Simulation summary

When an extra Ba atom in porous organosilicate glass (SiCOH) with two methyl groups to three Si (charge 0, mean over cells' lowest sites) is calculated with DFT (r2SCAN) (remark: this method missed its lab check; the glass is a bond-switching model), the nearest-neighbour distance from Ba is 2.38 angstrom.